{"compound": "InCl", "space_group": "P6_3/mmc", "measured": "InCl (P213): density 4180 kg/m³ (298 K)", "method": "PBEsol", "ρ_calc [g/cm³]": 3.279, "mean nearest-neighbour distance [Å]": 3.064, "lattice parameter a [Å]": 5.308, "c [Å]": 6.239, "average distance from the In site to its 4 nearest neighbors [Å]": 3.078}
{"compound": "CaN6", "space_group": "P2_1/m", "measured": "CaN6 (Fddd): density 2.2 g/cm³", "method": "HSE06", "ρ_calc [g/cm³]": 2.149, "mean nearest-neighbour distance [Å]": 1.352, "lattice parameter a [Å]": 5.178, "lattice parameter b [Å]": 3.647, "c [Å]": 10.24, "angle between the a and c axes of the conventional cell [degrees]": 97.11}
{"compound": "MgTa2C", "space_group": "R3m", "method": "r2SCAN", "ρ_calc [g/cm³]": 10.56, "mean nearest-neighbour distance [Å]": 2.398, "lattice parameter a [Å]": 3.108, "c [Å]": 22.45, "average distance from the Ta site to its 3 nearest neighbors [Å]": 2.170}
{"compound": "AgTlSiSe4", "space_group": "I-4", "method": "r2SCAN", "ρ_calc [g/cm³]": 5.872, "mean nearest-neighbour distance [Å]": 2.404, "lattice parameter a [Å]": 5.796, "c [Å]": 11.05, "average distance from the Tl site to its 4 nearest neighbors [Å]": 2.705}
{"compound": "Nb6IrAl", "space_group": "Pm-3", "method": "r2SCAN", "ρ_calc [g/cm³]": 9.384, "mean nearest-neighbour distance [Å]": 2.628, "lattice parameter a [Å]": 5.160, "average distance from the Nb site to its 14 nearest neighbors [Å]": 2.999}
{"compound": "ScCu4Cd", "space_group": "F-43m", "method": "r2SCAN", "ρ_calc [g/cm³]": 7.997, "mean nearest-neighbour distance [Å]": 2.611, "lattice parameter a [Å]": 6.992, "average distance from the Cd site to its 16 nearest neighbors [Å]": 2.931}
{"compound": "K2HgSe", "space_group": "Fm-3m", "method": "HSE06", "ρ_calc [g/cm³]": 4.582, "mean nearest-neighbour distance [Å]": 3.479, "lattice parameter a [Å]": 8.034, "average distance from the K site to its 8 nearest neighbors [Å]": 3.479}
{"compound": "chalcopyrite MgSiP2", "space_group": "I-42d", "measured": "density 2.3 g/cm³ (chalcopyrite, 298 K, X-ray), a = 5.718 Å (chalcopyrite, 298 K)", "method": "r2SCAN", "ρ_calc [g/cm³]": 2.285, "mean nearest-neighbour distance [Å]": 2.323, "lattice parameter a [Å]": 5.713, "c [Å]": 10.18, "average distance from the Si site to its 4 nearest neighbors [Å]": 2.250}
{"compound": "cubic perovskite LaFeO3", "measured": "LaFeO3 (orthorhombic perovskite, Pbnm setting, Pnma): density 6.656 g/cm³ (X-ray density)", "method": "r2SCAN", "ρ_calc [g/cm³]": 6.851, "mean nearest-neighbour distance [Å]": 2.106, "lattice parameter a [Å]": 3.889, "average distance from the La site to its 6 nearest neighbors [Å]": 2.750}
{"compound": "Hg2Zn5S5Te2", "space_group": "R3m", "method": "r2SCAN", "ρ_calc [g/cm³]": 5.686, "mean nearest-neighbour distance [Å]": 2.433, "lattice parameter a [Å]": 4.063, "c [Å]": 70.07, "average distance from the Hg site to its 4 nearest neighbors [Å]": 2.546}
{"compound": "RbCa2TaO5", "space_group": "Immm", "method": "r2SCAN", "ρ_calc [g/cm³]": 5.384, "mean nearest-neighbour distance [Å]": 2.169, "lattice parameter a [Å]": 3.985, "lattice parameter b [Å]": 6.056, "c [Å]": 10.90, "average distance from the Ca site to its 7 nearest neighbors [Å]": 2.476}
{"compound": "MgSc2SnN4", "space_group": "I-42m", "method": "r2SCAN", "ρ_calc [g/cm³]": 4.209, "mean nearest-neighbour distance [Å]": 2.091, "lattice parameter a [Å]": 4.869, "c [Å]": 9.617, "average distance from the Sn site to its 4 nearest neighbors [Å]": 2.083}